{"formula": "CaZrS3 (calcium zirconium sulfide)", "sg": "Pnma", "case": "P_S (next to 2 Zr), substituted fraction x = 1/24", "xc": "LDA", "remark": "doubtful: the moment doesn't fit the electron count, so bands are partly filled on this k-mesh", "calculated highest occupied to lowest unoccupied eigenvalue gap [eV]": 0.000}
{"formula": "MgHgSe2", "sg": "P3m1", "case": "Sb substituting for Se (next to 1 Hg and 3 Mg), 12.5% Sb", "xc": "r²SCAN", "calculated highest occupied to lowest unoccupied eigenvalue gap [eV]": 0.000}